sodium bifluoride (NaHF2) (#166) | r²SCAN+D4 | highest Γ-point phonon frequency of the simulation cell: 1444 cm-1
TiCa4SiO8 (#65) | rigid-ion Morse (force field) | highest Γ-point phonon frequency of the simulation cell: 959.0 cm-1
In3Na2BrCl4 (#12) | PET-MAD-S 1.6 (machine-learned potential) | highest Γ-point phonon frequency of the simulation cell: 188.4 cm-1 | mixing energy relative to Na2In3Br5 and Na2In3Cl5 in the C2/m structure: -0.748 meV/atom
InAl4Ga2P7 (#8) | HSE06 | highest Γ-point phonon frequency of the simulation cell: 462.7 cm-1 | mixing energy relative to Ga2Al5P7 and Ga2In5P7 in the Imm2 structure: 4.411 meV/atom
Zr2TaNbO8F2 (P2) | r2SCAN | highest Γ-point phonon frequency of the simulation cell: 906.4 cm-1 | mixing energy relative to ZrNbO4F and ZrTaO4F in the P2221 structure: 0.367 meV/atom
A15 PtMo3 | PBEsol | highest Γ-point phonon frequency of the simulation cell: 259.6 cm-1 | Poisson's ratio νH in the Hill approximation: 0.354 | polycrystalline longitudinal sound velocity: 5.617 km s⁻¹ | speed of sound (shear waves, polycrystal): 2.667 km s⁻¹ | Debye temperature derived from elastic moduli: 360.8 K
Hg4TeSe3 (P-43m) | optB88-vdW | highest Γ-point phonon frequency of the simulation cell: 175.2 cm-1 | mixing energy relative to HgTe and HgSe in the F-43m structure: 6.599 meV/atom
Cs2BaCaZnSe4 (Cm) | r2SCAN | highest Γ-point phonon frequency of the simulation cell: 262.1 cm-1 | mixing energy relative to Cs2BaZn2Se4 and Cs2BaCa2Se4 in the C2/m structure: 9.224 meV/atom
ScCaPO (#51) | HSE06 | highest Γ-point phonon frequency of the simulation cell: 542.3 cm-1
GaAlCO (#25) | PBEsol | highest Γ-point phonon frequency of the simulation cell: 798.6 cm-1 | mixing energy relative to Al2CO and Ga2CO in the P-4m2 structure: -10.74 meV/atom
Al4ZnCdO8 (#160) | r2SCAN | highest Γ-point phonon frequency of the simulation cell: 847.4 cm-1
BiBa2SbO6 (#12) | SevenNet-l3i5 (machine-learned potential) | highest Γ-point phonon frequency of the simulation cell: 663.5 cm-1 | mixing energy relative to BaBiO3 and BaSbO3 in the P-1 structure: -117.4 meV/atom
Si3MoRu2 (#123) | SevenNet-0 (machine-learned potential) | highest Γ-point phonon frequency of the simulation cell: 339.9 cm-1
SrBaH2N2 (#38) | PBEsol | highest Γ-point phonon frequency of the simulation cell: 3181 cm-1 | mixing energy relative to SrHN and BaHN in the Cmcm structure: 21.84 meV/atom
Pt3Ta (#69) | PET-OMat-S (machine-learned potential) | highest Γ-point phonon frequency of the simulation cell: 174.5 cm-1
SnMg2GeO6 (#12) | PBEsol | highest Γ-point phonon frequency of the simulation cell: 688.6 cm-1
NaKAsH (#156) | PBEsol | highest Γ-point phonon frequency of the simulation cell: 1933 cm-1
Ag4Ge2TeS5 (Cm) | PBEsol | highest Γ-point phonon frequency of the simulation cell: 400.0 cm-1 | mixing energy relative to Ag2GeS3 and Ag2GeTe3 in the Cmc21 structure: 13.03 meV/atom
GaAl3C2O2 (#42) | HSE06 | highest Γ-point phonon frequency of the simulation cell: 826.9 cm-1 | mixing energy relative to Al2CO and Ga2CO in the P-4m2 structure: -13.03 meV/atom
LaCo3B2 (P6/mmm) | MACE-MPA-0 (machine-learned potential) | highest Γ-point phonon frequency of the simulation cell: 648.4 cm-1
Pb4O2F2IBr (#35) | HSE06 | highest Γ-point phonon frequency of the simulation cell: 432.5 cm-1 | mixing energy relative to Pb2OFI and Pb2OFBr in the Cmme structure: 3.423 meV/atom
Pb3ZnTe4 (#215) | r2SCAN | highest Γ-point phonon frequency of the simulation cell: 131.9 cm-1
Y2GaSi (Pm) | PET-OMat-S (machine-learned potential) | highest Γ-point phonon frequency of the simulation cell: 288.9 cm-1 | mixing energy relative to YGa and YSi in the Cmcm structure: -21.72 meV/atom
Sr2LaHfO6 (C2/m) | MACE-MPA-0 (machine-learned potential) | highest Γ-point phonon frequency of the simulation cell: 650.4 cm-1